In the lab, Fe3O4 (Fd-3m) shows a = 8.39 Å (spinel, 293 K) and a density of 5.18 g/cm³ (298 K). magnetite (Fe<sub>3</sub>O<sub>4</sub>) was studied in PBEsol, where its a-axis lattice constant equals 8.274 Å, its mass density equals 5.430 g/cc and its mean nearest-neighbor separation equals 1.907 Å.
Within PBEsol, LaYO<sub>3</sub> (P3m1) (under 2.5 GPa) is found to have an a-axis lattice constant of 3.765 Å, a lattice constant c of 5.845 Å, a mass density of 6.382 g/cc, a mean nearest-neighbor separation of 2.298 Å, a minimum first-shell coordination distance d<sub>min</sub> of O of 2.194 Å and a longest O bond length in the first coordination shell of 3.063 Å.